Simulation summary

Compound & Symmetry & System & Functional & Remark & Result \\
\hline
Al₁₂W & Im-3 & point defect Cd_Al, 1 out of 24 & PET-OMat-S (machine-learned potential) & - & ΔE_sub 0.82 eV \\
La4Cu2O & I4/mmm & (100) surface, 7.4 Å film & DFT-HSE06 & doubtful: it includes the strain energy of another functional's geometry & specific surface energy 0.90 J/m² \\
Heusler ScPd2Sn & Fm-3m & (110) surface, 9.2 Å film & optB88-vdW & doubtful: it includes the strain energy of another functional's geometry & specific surface energy 1.23 J/m² \\
Cd₂MgSe₃ & Imm2 & (010) slab, 19.2 Å thick film & DFT-r2SCAN & - & ionization potential (IP) 6.28 eV \\
Ag₂GeHgS₂Te₂ & Fmm2 & (110) slab, 9.0 Å thick film & DFT (LDA) & doubtful: it includes the strain energy of another functional's geometry & specific surface energy 0.42 J/m² \\
ordered Mg₀.₈Zn₀.₂S₀.₂Se₀.₈ & P1 & - & PET-MAD-S 1.6 (machine-learned potential) & - & formation energy -1.38 eV atom⁻¹ \\
Zr2Ti3CrN6 & P-1 & Pb substituting for Zr, 1 in 4 & PBEsol+DMFT & - & highest long-lived on-site d-electron moment in the paramagnetic (PM) phase 2.398 Bohr magnetons; largest instantaneous d-electron local moment 2.749 Bohr magnetons \\
Al₅CoRu₄ & P4/mmm & - & r²SCAN+rVV10 & - & theoretical VBM–CBM gap 0.00 eV \\
InO₄Rb₂Tl & P2/m & point defect Va_In⁰, 32-atom cell, μ_i = μ_i(pure element) & PET-OMat-S+D3(BJ) (machine-learned potential) & - & formation energy E_f 8.33 eV \\
BaIn2As2 & P2/m & Se substituting for As (site 2 of 4), 1 in 16 & mBEEF & doubtful: it includes the strain energy of another functional's geometry & ΔE_sub -0.13 eV \\
Ba₅CrN₅ & C2/m & point defect Na_Ba (site 2 of 4), 1 out of 20 & DFT-HSE06 & - & theoretical largest E_g near the Fermi energy 0.207 eV; theoretical ε(lowest unoccupied) − ε(highest occupied) 0.058 eV; net spin magnetization integrated over the cell 1 Bohr magnetons; largest single-site spin moment (m_max) 0.012 Bohr magnetons \\
CoRhScSi₂ & I-4m2 & (100) slab, 5.8 Å thick film & DFT-r2SCAN & - & DOS near E_F (about ±0.2 eV) 0.569 states/eV per atom \\
AsP₃ & Pm & nanosheet, 4L & rVV10 & doubtful & cleavage energy E_cl 0.45 J/m² \\
GaYZn & P6₃mc & - & DFT-HSE06 & - & DOS near E_F (about ±0.4 eV) 0.153 states/eV per atom \\
Ba2AgIn3Sn4 & P-4m2 & neutral Ag-on-In antisite (5-fold site), 30-atom cell & DFT-HSE06 & - & DOS near E_F (about ±0.4 eV) 0.292 states/eV per atom \\
VNi & Pnma & - & AM05 & - & DOS near E_F (about ±0.4 eV) 1.064 states/eV per atom \\
Au₅SrZn & I-4m2 & (100) slab, 3.6 Å thick film & DFT-r2SCAN & - & electron work function 4.84 eV \\
ordered LaIn₀.₅Ga₀.₅ & P4/mmm & - & PBEsol+D3(BJ) & - & DOS near E_F (about ±0.2 eV) 0.634 states/eV per atom; avg. Fermi velocity v_F 3.262 10⁵ m/s \\
As₄Nb₅ & I4/m & point defect Cr_Nb (12-fold site), 1 out of 15 & DFT-r2SCAN & - & lattice parameter a 9.821 Å; lattice parameter c 3.474 Å; average distance from the dopant site to its 12 nearest neighbors 2.815 Å; lattice volume change on a per-atom basis -1.322 % \\
AsB₆P₂Sb₃ & P3m1 & point defect Va_B⁰ (next to 3 As and 1 Sb), 48-atom cell, μ_i = μ_i(pure element) & PET-OMat-S (machine-learned potential) & - & formation energy E_f 1.20 eV \\
Ag₃Ga₂Sr & C2/m & - & DFT-PBEsol & - & bulk elastic modulus 64 GPa \\
Ca₂Na₃O₆Ta & Fddd & (001) slab, 14.6 Å thick film & DFT-PBEsol & - & specific surface energy 1.02 J/m² \\
CN₂VW₂ & P-6m2 & - & DFT-r2SCAN & - & formation energy -0.67 eV atom⁻¹ \\
PPdSc & Pnma & point defect Pd_Sc⁰, periodic cell with 24 atoms & r²SCAN+rVV10 & - & theoretical ε(lowest unoccupied) − ε(highest occupied) 0.000 eV \\